First-principles data

With DFT-HSE06, we obtain for AgZnBi (space group C2/m) (remark: without LO-TO splitting) a highest phonon wavenumber at q = 0 (without LO–TO splitting) of 156 cm-1. With MACE-MPA-0+D3(BJ) (machine-learned potential), we obtain for ZrOHI (space group R-3m) (on the lattice of ThOHI) a lowest zone-center optical phonon frequency (negative if imaginary) of -214.6 cm-1. With vdW-DF-cx, we obtain for Ba2 Pb1 S4 Sr1 (space group P2/m, #10) (remark: doubtful) an electron effective mass of 0.48 m₀. Calculations on In2GaAlS4 (space group I-4) with DFT-r2SCAN yield a volume per atom of 25 Å3/atom.